Formula; Space group; System; Functional; Remark; Result
MgCl₂(10-14) facet; -; ligand transfer Cl* + SiI(CH3)3 → I* + SiCl(CH3)3, which hands I to a top Mg atom (originally bonded to 5 Cl), periodic surface cell, 1.56 nm² in area; ωB97M-V//r²SCAN+rVV10; r2SCAN+rVV10 missed its lab check on barriers; "barrier height measured from the adsorbed state 1.18 eV; transition-state energy relative to the separated reactants 0.46 eV; E_TS − E_products(ads) 0.59 eV"
bare Al(111); -; "N atom (in NH2; bonded to 2 H, and to 2 Al of the surface; one of 2 alike) of the adsorbed product of the step N2H4 → NH2* + NH2* (N2H4 dissociates at its N-N bond), coverage 0.91 per nm²"; RPBE ΔSCF on r²SCAN+rVV10 geometries; "not checked against measurements; the product may have lower forms"; N 1s binding energy shift with respect to N bound to 2 H and another N in gaseous N₂H₄ (adsorbate-free surface's work function added) -3.16 eV
Ga₂O₃ in the amorphous state; -; "O atom (bonded to 3 Ga; to 4 Ga without the defect; 2.49 Å from the defect) at an O vacancy holding one H (charge -1; as H on metal; the missing O was bonded to 3 Ga; nearest metals Ga at 1.9 Å, Ga at 1.9 Å, Ga at 2.0 Å, Ga at 2.6 Å and Ga at 3.2 Å)"; HSE06 on r²SCAN geometries; "such values missed their lab check; a learned potential made the glass; metals trap two of the electrons"; ¹⁷O QCC (C_Q) 3.82 MHz
Ag; Fm-3m; Cr_Ag-V_Ag, at the energy minimum of the migration path; RPBE; "a rival form or path lies close; the same calculation in PBEsol missed its lab check"; "lowest principal value of the force dipole tensor (positive when it dilates the crystal) -2.9 eV; P_2, elastic dipole tensor eigenvalue with P_1 ≤ P_2 ≤ P_3 (positive for expansion) -2.8 eV; maximum eigenvalue of the elastic dipole tensor P_ij (positive = expansive) -2.8 eV"
wurtzite-structure ZnO with 8.33% cation-site occupancy by aluminum and 4.17% charge-compensating metal-site vacancies; -; cell relaxed to zero stress, single Zn₄₂Al₄O₄₈ SQS, all units switched together via the layered hexagonal phase; r²SCAN+rVV10; not checked against measurements; "energy barrier for polarization reversal 82.5 meV per formula unit; reaction energy of polarization switching, E_final − E_initial, without dopant rearrangement 0.1 meV per formula unit"
polar orthorhombic HfO₂; Pca2₁; Al_Hf-Si_Hf, charge 0, spin 1/2, about C1 symmetry, nucleus: O with 1 Si at 1.67 Å and 2 Hf at 2.22 to 2.33 Å, 2.67 Å from the atom with the most spin; DD-PBE0 on HSE06 geometries; "a lower, rearranged state exists; the electron may be partly the host's own; the sign means little, as η is near 1"; electric quadrupole interaction constant eQV_zz/h of O-17 4.44 MHz
zinc-blende InP; -; diffusion of interstitial Pt, path: the lowest for long-range travel, charge 0; DFT-HSE06; the same calculation in r2SCAN missed its lab check; "lowest principal component of the activation elastic dipole tensor, transition state minus the orientation average of the ground state (positive if the crystal expands) -4.0 eV; middle principal value of the elastic dipole difference between the transition state and the orientational average of the ground state, positive for expansion -3.1 eV; maximum eigenvalue of the elastic dipole difference P_saddle − ⟨P_gs⟩, with ⟨ ⟩ the average over orientations (positive = expansive) 3.9 eV"
diamond-cubic Ge; Fd-3m; vacancy of Ge next to interstitial F, in its lowest form at each charge; DFT-HSE06; -; "relaxation volume for q = +1, E_F at the VBM -2.0 Å3; relaxation volume ΔV_rel of the +1 charge state, Fermi energy at the conduction band edge 6.2 Å3; (dE_f/dε_∥)_min over orientations, (001) biaxial strain, tension positive, q = +1, E_F = E_VBM -34 meV/%; maximum dE_f/dε over defect orientations for biaxial tensile strain in the (001) plane, q = +1, E_F at the VBM 103 meV/%; strain derivative of the defect formation energy for uniaxial stress along [110] (tensile strain positive), charge state +1, E_F at the VBM, minimum over defect orientations -44 meV/%; strain coefficient of the formation energy (tension positive) for uniaxial loading along [110] with free lateral relaxation, most positive over orientations, charge +1, Fermi level at E_V 99 meV/%"